complex of one oxygen vacancy and 2 hydrogen atoms near the interface of orthorhombic-phase Hf0.5Zr0.5O2(100) on amorphous SiO2, d = 0.3 Å from interface 1, in the o-Hf0.5Zr0.5O2 region by TASK (remark: one site in one model; a metastable level in HSE06; the passivant doesn't stay bonded at the defect; its depth differs with its charge; the same calculation in HSE06 missed its lab check) → CTL (+3/+2) relative to the o-Hf0.5Zr0.5O2 VBM 0.28 eV
oxygen-vacancy–nitrogen complex near the interface of o-Hf0.5Zr0.5O2(100) grown on a-Al2O3, depth in a-Al2O3 = 0.7 Å, relative to interface 1 by r2SCAN (remark: one site in one model; the glass itself may hold the carrier; the passivant doesn't stay bonded at the defect; the defect moves or rebonds away from this site; includes a wider rearrangement of the stack; the same calculation in HSE06 missed its lab check) → CTL (+4/+2) relative to the o-Hf0.5Zr0.5O2 VBM 0.67 eV